Computed values

(100) SrRhSn surface (space group No. 129), 9.0 Å film
functional: HSEsol
average DOS within approximately ±0.2 eV of the Fermi level: 0.338 states/eV per atom

Ta3V7Ge6 (space group No. 189), neutral antisite Ta on the vanadium sublattice (5-fold site), 32-atom cell, from the pure elements
functional: r²SCAN
formation energy: -0.11 eV

ordered Si0.5Ge0.25Sn0.25 (space group No. 115), Er atom occupying a Sn lattice site, 1 in 8
functional: GGA-PBEsol
lattice parameter along the a axis: 4.047 Å
cell parameter along the c axis: 5.943 Å
avg. dopant–NN distance (4 neighbors): 2.726 Å
change in cell volume per atom: 1.296 %

InGa6AlN8 (space group No. 216), neutral In self-interstitial, 32-atom cell, from the pure elements
functional: r²SCAN
formation energy: 9.97 eV

Mg4Pt2Ag (space group No. 166), Ni atom occupying an Ag lattice site, 1 in 4
functional: GGA-PBEsol
ΔE_sub: 0.48 eV

(110) BaPt2Sb2 surface (space group No. 12), 19.1 Å film
functional: GGA-PBEsol
workfunction: 3.87 eV

Mg8Ag6AlGa (space group No. 139)
functional: LDA
remark: doubtful: it includes the strain energy of another functional's geometry
ΔH_mix relative to Mg4Ag3Ga (P4/mmm) and Mg4Ag3Al (P4/mmm): 1.928 meV atom⁻¹

(11-20) CaLaPd4Ge2 surface (space group No. 187), 8.7 Å film
functional: GGA-PBEsol
average DOS within approximately ±0.2 eV of the Fermi level: 0.719 states/eV per atom